According to RPBE, diffusion of the interstitial O along the Σ3 (111)[1-10] symmetric tilt grain boundary in CsCl-type RhAl (remark: not checked against measurements) has a segregation energy relative to the same defect in bulk RhAl (negative = favourable) of -1.14 eV.